rutile TiO2, (100) film at -2% biaxial strain, space group Pnnm | r2SCAN+rVV10 (remark: not checked against measurements) | ΔE_strain relative to the unstrained structure: 25.2 meV per formula unit | mean in-plane stress (positive for tension): -6.6 GPa